We ran r2SCAN on RbKGa₃ [I4/mmm] and found that its dNN(Ga–Ga) is 2.53 Å, its dNN(K–K) is 3.24 Å and its nearest-neighbour bond length d(Rb–Ga) is 3.53 Å.